First-principles data

## TaPtS<sub>2</sub>Se<sub>2</sub> in Pm
LDA results
theoretical electronic band gap: 0.00 eV

## K2NiF4-type Ca<sub>2</sub>GeO<sub>4</sub>, +1.5% biaxial strain in the (001) plane
PET-OMat-S (machine-learned potential) results
energy relative to the unstrained structure: 3.523 meV per atom
average of the two in-plane principal stresses (tension taken as positive): 3.028 GPa